Formula, Space group, System, Method, Remark, Result
monoclinic lithium metaborate, -, [001] axis strained uniaxially by -1.5%, SevenNet-l3i5 (machine-learned potential), doubtful: it relaxed to a cell whose proportions differ from the given one's by over 8%, "ΔE vs. the undeformed cell 0.293 meV atom⁻¹; σ (uniaxial, tension positive) -0.624 GPa"
ordered Ta0.75Nb0.25Ge, Pmmm, -, PET-OMat-S (machine-learned potential), -, atomic volume 18.3 Å^3/atom
Mn-Pt-Ni compound Mn2Pt3Ni3, P4mm, -, DFT (PBEsol), -, lattice constant a 3.755 Å; cell parameter along the c axis 7.236 Å; ρ 14.18 g/cm^3; mean NN distance 2.537 Å; shortest Mn nearest-neighbour distance 2.474 Å; longest Mn–neighbour distance in the first coordination sphere 2.756 Å
magnesium zinc oxide (Mg2ZnO3), C2/m, -, r2SCAN0, doubtful: it includes the strain energy of another functional's geometry, configurational energy (Immm ordering taken as zero) 0.653 meV atom⁻¹
InGaScAlO6, Cm, -1.5% biaxial strain in the (001) plane, DFT (PBEsol), -, electron effective mass m* 0.33 mₑ
vanadium tin selenide (VSnSe4), -, "isolated sheet, +1.5% in-plane biaxial strain", DFT (PBE), -, mean NN distance 2.568 Å; geometric thickness (center to center of the outermost atoms) 3.083 Å; shortest Se nearest-neighbour distance 2.514 Å; longest Se–neighbour distance in the first coordination sphere 2.774 Å
gallium aluminum antimonide (Ga5AlSb6), C222, -1.5% (001) biaxial strain, DFT (PBE), -, longest Al–neighbour distance in the first coordination sphere 2.682 Å; out-of-plane strain normal to (001) 1.250 %
CuCl2, -, "sheet, +1.5% uniaxial strain in its plane, at right angles to a shortest lattice vector", PBEsol+U, doubtful: it relaxed to a cell whose proportions differ from the given one's by over 8%, highest spin magnetic moment among all atomic sites 0.557 μB; ΔE vs. the undeformed cell 0.223 meV atom⁻¹; uniaxial stress (tension positive) 0.179 N/m